First-principles data

Formula, Symmetry, System, Theory, Result
Mg2NbO3 (magnesium niobium oxide), No. 164, -, PET-OMat-S (machine-learned potential), lowest zone-center optical phonon frequency (negative if imaginary) 161.9 1/cm
MgZnMo2N4, P-3m1, -, GGA-PBEsol, "lowest zone-center optical phonon frequency (negative if imaginary) 58.45 1/cm; average electronic part of the relative permittivity 12.39; n_avg (long-wavelength limit, mean over directions) 3.520"
Sr3Ga3Ge2TaO14, P321, -, r2SCAN+D3(BJ), "lowest zone-center optical phonon frequency (negative if imaginary) 58.88 1/cm; average electronic part of the relative permittivity 3.378; n_avg (long-wavelength limit, mean over directions) 1.838; birefringence n∥ − n⊥ relative to the optic axis 0.065"
KCu2PO4, No. 121, -, MACE-MPA-0 (machine-learned potential), lowest zone-center optical phonon frequency (negative if imaginary) -81.93 1/cm
HfTiNbGe (hafnium titanium niobium germanide), No. 99, -, PET-MAD-S 1.6 (machine-learned potential), lowest zone-center optical phonon frequency (negative if imaginary) 119.3 1/cm
ZrPt7, I4/mmm, -, EAM (force field), lowest zone-center optical phonon frequency (negative if imaginary) 53.28 1/cm
intermetallic BaZnPb6, No. 123, -, HSE, lowest zone-center optical phonon frequency (negative if imaginary) 19.11 1/cm
BaCd2P2 (barium cadmium phosphide), No. 164, biaxially strained by -1.5% in the (11-20) plane, r²SCAN, lowest zone-center optical phonon frequency (negative if imaginary) 70.75 1/cm
C10H10Fe, P21/c, at 4 GPa, HSE06+D3(BJ), lowest zone-center optical phonon frequency (negative if imaginary) 68.72 1/cm
Y3SiN, No. 221, -, N12, lowest zone-center optical phonon frequency (negative if imaginary) 152.4 1/cm
ZrCo3Ge2Si2, No. 6, -, MACE-MPA-0 (machine-learned potential), lowest zone-center optical phonon frequency (negative if imaginary) 85.70 1/cm
C12H11Cl3CoN6, No. 2, under an applied pressure of 0.5 GPa, SevenNet-0+D3(BJ) (machine-learned potential), lowest zone-center optical phonon frequency (negative if imaginary) 30.73 1/cm
Ni4Rh, I4/m, -, SevenNet-l3i5 (machine-learned potential), lowest zone-center optical phonon frequency (negative if imaginary) 165.4 1/cm
InGaSb2 (indium gallium antimonide), No. 156, -, PET-OMat-S (machine-learned potential), lowest zone-center optical phonon frequency (negative if imaginary) 31.67 1/cm
ScLaSe3 (scandium lanthanum selenide), No. 11, -, r²SCAN, lowest zone-center optical phonon frequency (negative if imaginary) 33.47 1/cm
MnSi6 (manganese silicide), No. 63, -, PET-OMat-S (machine-learned potential), lowest zone-center optical phonon frequency (negative if imaginary) -120.2 1/cm